Simulation summary

[r²SCAN] Sr2ZnSbAs (Cmc21): average electron effective mass = 0.56 m0
[GGA-PBEsol] Mg2HgZnS4 (I-42m): average electron effective mass = 0.19 m0
[GGA-PBEsol] Al4PAs3 (Amm2): average electron effective mass = 0.30 m0
[HSEsol] Li2LaInO4 (I-42m): average electron effective mass = 0.49 m0
[GGA-PBEsol] In2GaAuO6 (P-1): average electron effective mass = 0.22 m0
[GGA-PBEsol] Mg2Hg2Te3Se (Fmm2): average electron effective mass = 0.06 m0
[GGA-PBEsol] ZrSi3C4 (R3m): average electron effective mass = 0.57 m0
[HISS+SOC] AgHg2GaS4 (I-42m): average electron effective mass = 0.15 m0
[HSE06+D3(BJ)] YHBrI (R3m): average electron effective mass = 0.89 m0
[r²SCAN] In2Ga2S5Se (C2): average electron effective mass = 0.08 m0
[GGA-PBEsol] sodium hexafluorohafnate (P-62m): average electron effective mass = 0.59 m0
[GGA-PBEsol] Pd3MgO6 (Cmmm): average electron effective mass = 1.12 m0